Simulation summary

DFT (PBEsol) gives a 3-atom tungsten cluster supported on fluorinated α-Al₂O₃(0001) at a bridging fluorine coverage of 15.3 nm⁻² (lowest-energy structure found, unreacted with the surface) (remark: the same calculation in r2SCAN+rVV10 missed its lab check; the flat form isn't level) an energy gain per atom on clustering of isolated adatoms (positive if clustering is favorable) of 3.75 eV, a dissociation energy for loss of one atom as an isolated adatom of 5.85 eV, a formation energy per atom with respect to bulk metal of 5.39 eV and an Eb = (E_slab + n E_atom − E_cluster/slab)/n of 3.76 eV.
LAK on r2SCAN geometries predicts that an O atom (bonded to 1 In and 3 Zn; 3.90 Å from the defect) at interstitial H (charge -1; as H on metal; nearest metals Zn at 1.7 Å, In at 1.9 Å, Zn at 2.6 Å, Zn at 2.8 Å and Zn at 3.2 Å) in amorphous In-Zn-O with In:Zn = 1:3 (remark: such values missed their lab check; a learned potential made the glass; usually not the lowest form at this charge) has a ¹⁷O quadrupole coupling C_Q (eQV_zz/h) of 1.49 MHz.
r2SCAN+rVV10 gives a C atom (bonded to 3 H and Si; one of 2 alike) of intact adsorbed SiMe2(NMe2)2 on bare Ru(0001) slab (adsorbed at a surface density of 0.99 × 10¹⁴ per cm²) a length of the shortest carbon–hydrogen bond of 1.09 Å, a largest bonded C–H distance of 1.10 Å, a d_C-Si of 1.85 Å and a height z (z = 0 at the top heavy atom of the adsorbate-free surface) of 3.2 Å.
LC-ωPBE-D3(BJ)/SMD//B3LYP-D4 predicts that the aqueous cleavage of the Si-O bond of SiH-O at a corner of the cage Si4O6, whose other corners bear H (a cluster model of hydrogen silsesquioxane) by water (helped by H3PO4) (3 further explicit waters, etchant at 1 mol/L, associative path) (remark: this method missed its lab check) has a ΔG(INT3, adduct) vs. separated reactants at 25 °C of 35.2 kJ mol⁻¹, a Gibbs energy of the fourth transition state relative to the separated reactants (Si-O breaks and 3 H transfers, 25 °C) of 43.7 kJ/mol and a ΔGPC relative to isolated reactants (T = 25 °C) of -53.6 kJ mol⁻¹.
r2SCAN + transition-state theory with a kT/h prefactor predicts that an N dangling bond (backed by two Si and one Ga) near the interface of Si₃N₄ on the polar faces of GaN (1.1 Å into the amorphous Si3N4 from interface 1, the Ga face, (0001), of GaN against Si3N4, total charge 0, reaction: N• + H2 → N-H + H) (remark: one path at one site in one model; the released atom ends up bonded, not free; the products have a lower arrangement; not checked against measurements) has a common logarithm of the zero-point-corrected back-reaction rate in s⁻¹ at 125 °C of -0.9 and a common logarithm of the zero-point-corrected back-reaction rate in s⁻¹ at 400 °C of 5.0.
LAK + defect scattering theory gives Sb substituting for Co in cubic CoSi₂ in No. 225 (remark: not checked against measurements) a Δρ0/c in the dilute limit of 6.92 μΩ cm per at.%.
r2SCAN+rVV10 gives chlorinated monoclinic HfO2(-111), with 2.3 terminal Cl and 6.9 bridging Cl per nm² (remark: a thin slab's edges, which may be those of its other face) a valence band maximum relative to vacuum of -7.85 eV and an absolute CBM position (vacuum level at 0) of -4.41 eV.
r2SCAN-D4//ωB97X-D3(BJ) predicts that the O-loss channel forming SF₄⁻ in DEA to gaseous SOF₄ (remark: not checked against measurements) has a thermodynamic threshold energy at 0 K of 1.97 eV.